Simulation summary

With PBE+D3(BJ), we obtain for Zr2N2ClBr (Pmm2) (+0.8% biaxial strain in the (001) plane) a maximum first-shell N–neighbour separation r_max of 2.152 Å and a strain component in the direction normal to (001) of -0.780 %. Calculations on LaLuAl2O6 (I-42m) (+1% biaxial strain in the (001) plane) with PBEsol0 yield a theoretical Eg of 6.1 eV. With AM05+SOC, we obtain for WMoAl10 (P312, #149) (+6.75% shear deformation between [11-20] and [1-100]) a theoretical Eg of 0.0 eV. With PBE+U, we obtain for FeNiV2O8 (C2/m, #12) a largest single-site spin moment (m_max) of 4.260 Bohr magnetons. Calculations on InGaTiAs3 (P3m1, #156) with SevenNet-0 (machine-learned potential) yield a bulk modulus B0 of 46 GPa. Calculations on AlIn2N3 (P-3m1) with DFT-r2SCAN yield a theoretical lowest direct band-gap energy E_dir of 1.669 eV. Calculations on Mn3ZnC (Pm-3m, #221) (spin polarisation off) with RPBE (remark: doubtful: it includes the strain energy of another functional's geometry) yield an energy relative to the FM-initialized state of 342.0 meV per Mn atom. With DFT-PBEsol, we obtain for NiAl2 (P-3m1, #164) (under biaxial strain of +1.5% in the (0001) plane) a minimum optical phonon frequency ω_min at the Γ point (imaginary modes negative) of 169.9 cm⁻¹. With r2SCAN+D3(BJ), we obtain for Pt3Se2Te4 (C2/m, #12) (C2/m ordering, 50% unlike pairs) a density of states N(E) averaged over approximately EF ± 0.2 eV of 0.255 states/eV per atom and a total energy with respect to the Cm-ordered phase of 0.456 meV per atom. With DFT-r2SCAN, we obtain for Cd2HgS3 (P3m1, #156) (under biaxial strain of -1% in the (0001) plane) an effective mass of electrons of 0.07 m0. Calculations on LuNbO4 (P-4m2, #115) (at 16 GPa) with DFT-r2SCAN (remark: doubtful) yield an effective mass of electrons of 0.64 m0. With PBE+D3(BJ), we obtain for Sb2Se3 (Pnma, #62) (uniaxial [001] strain of -1.5%, laterally clamped) a directional harmonic mean hole mass ⟨1/mh*⟩⁻¹ of 0.381 m0, a ΔE vs. the undeformed cell of 1.249 meV per atom and a uniaxial normal stress (compression negative) of -0.978 GPa. Calculations on Mg2PCl (P-6m2, #187) with PBE+D4 yield a Hill-averaged shear modulus GH of 18.36 GPa and a VRH-averaged elastic modulus E of 48.81 GPa. Calculations on InGa2As3 (Cmc2_1, #36) with DFT-PBEsol yield a V/N of 24 Å3/atom. With DFT-r2SCAN, we obtain for Sr2PbTiO6 (Fm-3m, #225) a V/N of 13 Å3/atom. With PET-OMat-S (machine-learned potential), we obtain for RhCo2Ag (P3m1, #156) a V/N of 14 Å3/atom.